Calculated properties

With TASK, we obtain for near-interfacial O_i defect in an a-Al2O3/a-InGaZnO4 stack (1.5 Å into the amorphous InGaZnO4 from interface 2, bonded to 1 In + 2 O at charge +2, bonded to 1 Al + 1 Ga + 1 In + 1 Zn at charge -2) (remark: one site in one model; the glass itself may hold the carrier; includes a wider rearrangement of the stack; not converged with the cell's size; its depth differs with its charge; the same calculation in HSE06 missed its lab check) a transition level above valence band of amorphous InGaZnO4 (+1/-2) of 0.60 eV.
Calculations on Zn-on-Si substitutional defect near the amorphous SiO2/amorphous InGaZnO4 heterointerface (2.1 Å into the amorphous SiO2 from interface 2, at a site bonded to 4 O) with TASK (remark: one site in one model; a metastable level in HSE06; includes a wider rearrangement of the stack; involves a charge at which the stack's own anions bond to each other; not converged with the cell's size; the same calculation in HSE06 missed its lab check) yield a transition level above valence band of amorphous InGaZnO4 (0/-1) of 0.50 eV.